Simulation summary

When the reaction O-H* + MoO2Cl2 → O-MoO2Cl* + HCl at a full inhibitor layer of 2,2,6,6-tetramethyl-3,5-heptanedione (enol) (bound by Hthd + OH* → C11H19O2* + H2O; 1.8 per nm²), less one molecule per cell, on amorphous Al2O3 with 7.2 OH per nm² (1.11 nm² cell, gas at 10 Pa) is calculated with transition-state theory on rev-vdW-DF2//r2SCAN+rVV10 (remark: not checked against measurements; one patch of a glass that a learned potential made; the slab has a lower form; with estimated vibrations), the log10(r_net / s⁻¹) per site at 250 °C, competing reactions neglected is 4.2, the log10(r_net / s⁻¹) per site at 400 °C, competing reactions neglected is 4.1 and the log10(r_net / s⁻¹) per site at 550 °C, competing reactions neglected is 4.0.
When the reaction MeSO3H → O3SMe* + H* (by O-H scission, opening one of the surface's Si-O bonds; MeSO3H = methanesulfonic acid) on amorphous SiO₂ with 4.1 OH/nm² (1.45 nm² slab cell, gas phase at 10 Pa) is calculated with transition-state theory on r2SCAN+rVV10 (remark: this method missed its lab check on sticking probabilities; a lower path may exist; one patch of a glass that a learned potential made; the product can fall back, so it assumes a further step that takes 1 s; the slab has a lower form; with estimated vibrations), the log10(r_net / s⁻¹) per site at 150 °C, competing reactions neglected is -3.7, the log10(r_net / s⁻¹) per site at 250 °C, competing reactions neglected is -5.0, the log10(r_net / s⁻¹) per site at 350 °C, competing reactions neglected is -6.8 and the log10(r_net / s⁻¹) per site at 450 °C, competing reactions neglected is -8.1.
When the reaction C4H7O2* + H* → C3H8 + CO2* at a full inhibitor layer of butanoic acid (bound by nPrCOOH + NH2* → C4H7O2* + NH3; 4.3 per nm²) on amorphous Si3N4 with 4.3 NH2 and 4.3 NH per nm² (1.16 nm² cell) is calculated with transition-state theory on ωB97M-V//r2SCAN+rVV10 (remark: r2SCAN+rVV10 missed its lab check on layers' densities and losses; its edge-sharing tetrahedra may be unusually reactive; one patch of a glass that a learned potential made; the loss may only thin the layer; the slab has a lower form), the log10(r_net / s⁻¹) per site at 150 °C, competing reactions neglected is -33.0, the log10(r_net / s⁻¹) per site at 250 °C, competing reactions neglected is -24.2, the log10(r_net / s⁻¹) per site at 350 °C, competing reactions neglected is -18.1 and the log10(r_net / s⁻¹) per site at 450 °C, competing reactions neglected is -13.8.
When the reaction MoO2(acac)2 → MoO(acac)2* + O* (MoO2(acac)2 = bis(acetylacetonato)dioxomolybdenum) on clean W(110) surface (1.48 nm² slab cell, gas phase at 10 Pa) is calculated with transition-state theory on optB88-vdW//r2SCAN+rVV10 (remark: r2SCAN+rVV10 missed its lab check on sticking probabilities; a higher saddle may lie on the way; a structure isn't fully relaxed; other bonds change too; the adsorbed molecule has a nearly broken bond; the saddle may be that of another motion; with estimated vibrations), the log10(r_net / s⁻¹) per site at 150 °C, competing reactions neglected is 4.2, the log10(r_net / s⁻¹) per site at 250 °C, competing reactions neglected is 4.1, the log10(r_net / s⁻¹) per site at 350 °C, competing reactions neglected is 4.1 and the log10(r_net / s⁻¹) per site at 450 °C, competing reactions neglected is 3.9.
When the reaction MoO2Br2 → MoO2Br* + Br* on clean Ru(0001) surface (1.01 nm² slab cell, gas phase at 10 Pa) is calculated with transition-state theory on r2SCAN+rVV10 (remark: this method missed its lab check on sticking probabilities; an upper limit; no saddle was found; the adsorbed molecule has a nearly broken bond), the log10(r_net / s⁻¹) per site at 150 °C, competing reactions neglected is 4.2, the log10(r_net / s⁻¹) per site at 250 °C, competing reactions neglected is 4.1, the log10(r_net / s⁻¹) per site at 350 °C, competing reactions neglected is 4.1 and the log10(r_net / s⁻¹) per site at 450 °C, competing reactions neglected is 4.1.
When the reaction [C5H7O2]* + Hf(MeCp)2Me(OMe) → Me* + [C5H7O2]Hf(MeCp)2(OMe)* (Hf(MeCp)2Me(OMe) = methoxo(methyl)bis(methylcyclopentadienyl)hafnium) at a full inhibitor layer of acetylacetone (enol) (bound by Hacac + OH* → C5H7O2* + H2O; 3.3 per nm²) on amorphous HfO₂ with 6.7 OH/nm² (1.19 nm² slab cell, gas phase at 10 Pa) is calculated with transition-state theory on rev-vdW-DF2//r2SCAN+rVV10 (remark: not checked against measurements; a product has no bond to the surface, and might desorb; an unconfirmed saddle; one patch of a glass that a learned potential made; the product can fall back, so it assumes a further step that takes 1 s; with estimated vibrations), the log10(r_net / s⁻¹) per site at 150 °C, competing reactions neglected is -22.8, the log10(r_net / s⁻¹) per site at 250 °C, competing reactions neglected is -19.3 and the log10(r_net / s⁻¹) per site at 350 °C, competing reactions neglected is -18.1.